We ran PBEsol on the (1 1 1) B11 TiAu surface and found that its work function is 4.13 eV. When the (2 0 1) tetragonal zirconium niobium silicide Zr2NbSi2 surface in #127 is calculated with r2SCAN, the work function is 4.14 eV. We ran r2SCAN on the (01-11) surface plane of trigonal Pd2CuGa6 intermetallic in #164 and found that its work function is 4.39 eV. When the (3 1 0) surface plane of monoclinic Ta4Nb4Ru intermetallic in #12 is calculated with r2SCAN, the work function is 4.59 eV.